First-principles data

Task: estimate the r2SCAN result for a Cd atom occupying a Tl lattice site (9-fold site) in tetragonal gadolinium thallium telluride (GdTl₉Te₆) (space group I4/m) (1 in every 18 substituted) (remark: doubtful).
Answer: total spin magnetic moment of the cell 14 μB and largest atomic spin magnetic moment 7.065 μB

Task: estimate the B3PW91 result for a neutral As vacancy (next to 2 Al and 2 Ga) in monoclinic Al1 As2 Ga5 N4 (space group Cm) (periodic cell with 36 atoms) (remark: doubtful).
Answer: total spin magnetic moment of the cell 0.000 μB and largest atomic spin magnetic moment 0.000 μB

Q: What does r2SCAN give for a Zn atom occupying a Si lattice site in zinc-blende SiGe (1 in every 27 substituted) (remark: doubtful: the moment doesn't fit the electron count, so bands are partly filled on this k-mesh)?
A: The total spin magnetic moment of the cell is 0.750 μB and the largest atomic spin magnetic moment is 0.056 μB.

Q: What does PBEsol give for a Lu atom occupying a Ta lattice site in wolframite-type ScTaO₄ (with 25% lutetium)?
A: The total spin magnetic moment of the cell is 2 μB and the largest atomic spin magnetic moment is 0.281 μB.

Q: What does PBEsol give for a neutral S vacancy (site 2 of 2) in rhombohedral potassium chromium sulfide (KCrS₂) (space group R3m) (periodic cell with 28 atoms)?
A: The total spin magnetic moment of the cell is 21 μB and the largest atomic spin magnetic moment is 2.830 μB.

Task: estimate the r2SCAN+rVV10 result for a neutral N vacancy (site 4 of 8) in trigonal indium gallium aluminum nitride (In₃GaAl₄N₈) (space group P3m1) (periodic cell with 48 atoms).
Answer: total spin magnetic moment of the cell 1 μB and largest atomic spin magnetic moment 0.066 μB

Task: estimate the PBEsol+D3 result for an In atom occupying a Mg lattice site in monoclinic Mg1 S2 Se1 Zn2 (space group Cm) (1 in every 6 substituted) (remark: doubtful: the moment doesn't fit the electron count, so bands are partly filled on this k-mesh).
Answer: total spin magnetic moment of the cell 0.889 μB and largest atomic spin magnetic moment 0.278 μB

Task: estimate the optB88-vdW+U result for a Co atom occupying a Ge lattice site in α-cristobalite GeO₂ (1 in every 8 substituted).
Answer: total spin magnetic moment of the cell 5 μB and largest atomic spin magnetic moment 3.241 μB